DFT results

Within GGA-PBE, the (100) surface of TaW (Cmmm) (11.2 Å film) is found to have a D(E) averaged from about 0.2 eV below to about 0.2 eV above EF of 1.086 states/eV per atom.
A tin-for-gallium substitution in MgCdGa4O8 (F-43m) (dopant: Sn, 12.5%) was studied in GGA-PBE, where its calculated ε(lowest unoccupied) − ε(highest occupied) equals 0.000 eV.
An ultrathin sheet of Sn3Ge3H2 was studied in HSE06, where its calculated Eg equals 0.0 eV.
a (010)-oriented Ga2AlAs3 surface (Imm2) (d_slab = 18.1 Å) was studied in PBE+D3(BJ) (remark: doubtful: it includes the strain energy of another functional's geometry), where its surface energy σ equals 0.8 J m⁻².